Task: estimate the r2SCAN+D4 result for CdGa2Ge2Te2I2 (P-3m1).
Answer: energy of formation -0.4 eV per atom

Q: What does r²SCAN give for ReB2-type RuB2 (P63/mmc)?
A: The energy of formation is -0.3 eV per atom.

Task: estimate the r²SCAN result for TaPtIn (F-43m).
Answer: energy of formation -0.5 eV per atom

Task: estimate the r2SCAN+rVV10 result for Rb2AuBrF8 (Immm).
Answer: energy of formation -1.9 eV per atom

Q: What does r²SCAN give for LuCoGe3 (Cmmm)?
A: The energy of formation is -0.4 eV per atom.

Task: estimate the r2SCAN+rVV10 result for RbAuBr3 (C2/m).
Answer: energy of formation -1.0 eV per atom

Task: estimate the r²SCAN result for NaCa2N (R-3m).
Answer: energy of formation -0.7 eV per atom

Task: estimate the r2SCAN+rVV10 result for rhombohedral PZO (R3c).
Answer: energy of formation -2.8 eV per atom